Within RPBE//r2SCAN+rVV10, the reaction O-GaMe2* + O3 → O-GaMe(OOOMe)* (oxidant's insertion; following O-H* + GaMe3 → O-GaMe2* + CH4; the grafted Ga is bonded to one O and one OH of the surface) on α-cristobalite SiO2(101) with 4.9 single silanols per nm² (1.63 nm² cell) (remark: not checked against measurements; a higher saddle may lie on the way; a lower path may exist; its electronic state is in doubt; one determinant describes ozone poorly; the saddle covers only a later part of the step; the saddle may be that of another motion) is found to have an activation barrier (from the start of the path) of 0.01 eV and a transition-state energy (relative to the separated reactants) of 0.01 eV.